the gas-phase dissociative electron attachment e⁻ + Rh(OH)2 → Rh(OH) + OH⁻
functional: r2SCAN-D4//ωB97X-D3(BJ)
remark: not checked against measurements
0 K thermochemical threshold energy: 1.81 eV

wurtzite Al₀.₆₇Sc₀.₃₃N with Hf on 4.17% of the cation sites and C on 4.17% of the anion sites, cell and ions relaxed to zero stress, single Al₃₀Sc₁₆Hf₂C₂N₄₆ SQS cell
functional: r2SCAN
remark: the same calculation in r2SCAN+rVV10 missed its lab check
thickness-mode electromechanical coupling coefficient kt²: 22.5 %

4H-SiC in No. 186, O_C–V_C center, 4H polytype, charge +1, spin 1/2, on the hexagonal site of C and the quasi-cubic site of C, about Cs symmetry, nucleus: Si with 4 C at 1.88 to 1.90 Å, 3.06 Å from the atom with the most spin, mean of 2 alike
functional: HSE06
remark: the isotropic part lacks core polarization
isotropic part of the ²⁹Si hyperfine tensor: -20.4 MHz
silicon-29 dipolar hyperfine coupling constant (A∥ − A_iso)/2: -2.44 MHz

amorphous MoO3 with 4.1 OH per nm² (a model of molybdenum's native oxide), inhibitor layer of pyridine (bound by pyridine → C5H4N* + H*), 1.46 nm² cell
functional: r2SCAN+rVV10
remark: this method missed its lab check on layers' densities and losses; its electronic state is in doubt; one patch of a glass that a learned potential made; sensitive to the site; some protons have moved; this layer may not form
ΔE per molecule added, θ = 0 → 0.7 nm⁻²: -1.85 eV
ΔE per molecule added, θ = 0.7 → 1.4 nm⁻²: -1.34 eV

O at the coincidence interface of Rh(111) with TiN(001), one solute atom per 1.00 nm², matched at 16:11 surface cells, rotated by 4.3°, TiN strained by 2.4% and -0.8%
functional: PBEsol
remark: the same calculation in r2SCAN missed its lab check; an idealized interface, with no sites tried inside the TiN
change in Griffith work of interfacial separation per solute atom (Rice-Wang, negative if embrittling), solute on the TiN fracture surface: -1.89 eV

Pca2_1 HfO₂:(La,Al) with 6.25% La and 6.25% Al on the cation sublattice and 3.12% charge-compensating V_O on the O sublattice, no applied stress, Hf₂₈La₂Al₂O₆₂ quasirandom supercell (one configuration), homogeneous reversal via polar-spacer layer interchange
functional: PBEsol
remark: not checked against measurements; the polar phase is strongly distorted; includes an atom's hop to another site; the band's highest image may be no saddle
ferroelectric switching barrier: 27.1 meV per formula unit

amorphous Al₂O₃ with 7.2 OH/nm², tetrakis(dimethylamido)molybdenum adsorbed, 1.11 nm² slab cell, gas phase at 10 Pa
functional: transition-state theory on optB88-vdW//r2SCAN+rVV10
remark: not checked against measurements; a lower, reacted state exists; a structure isn't fully relaxed; one patch of a glass that a learned potential made; the slab has a lower form
base-10 logarithm of the equilibrium fractional coverage of the intact adsorbate at 250 °C, without reactions: -4.5

monoclinic ZrO2 in P21/c, Rh on Zr's site, net spin 1 μB at charge -4 and 0 μB at charge -5, in a metastable form at charge -4
functional: HSE06
remark: one charge is never the lowest (negative U); it has rearranged away from the named sites; such energies were too low in their lab check
vertical photoionisation energy for electron release from charge state -5: 1.86 eV

the reaction SiHCH3* → CH3* + SiH* on Ru/Si-terminated CsCl-type RuSi(110)
functional: rev-vdW-DF2
breaking C-Si bond distance at the TS: 2.26 Å
TS imaginary mode frequency with a frozen slab (absolute value): 162 1/cm
q_ads(TS), net Bader charge: 0.03 e
ZPVE correction to the forward barrier height: -0.02 eV

polar Pca2₁ phase of Hf₀.₅Zr₀.₅O₂ with 6.25 cat.% Gd and compensating vacancies on 1.56% of O sites, (111) thin film under +2% epitaxial strain, equal biaxial, one Hf₁₅Zr₁₅Gd₂O₆₃ SQS supercell, single-domain, Cartesian 1 along the longest lattice vector of the polar cell, 3 along +P with fluorite as the zero of polarization
functional: r2SCAN+rVV10
remark: not checked against measurements
elastic constant C44: 79 GPa
elastic constant C55: 60 GPa
elastic constant C66: 98 GPa

the gas-phase dissociation SiFClBrI → SiClBrI + F
functional: CCSD(T)//ωB97X-D3(BJ)
remark: not checked against measurements
0 K bond dissociation energy: 6.43 eV

clean (111)-oriented platinum surface, one impact of a neutral 14.3 eV Xe atom, incident angle 45° (0° = normal), undeflected path 0.94 Å from one Pt and 1.90 Å from a second, both in the top layer, sample at 0 K, depths referenced to the topmost host atom, negative outward
functional: r2SCAN molecular dynamics
remark: one trajectory, not a mean
rise in potential energy 307.9 fs into the simulation: 2.26 eV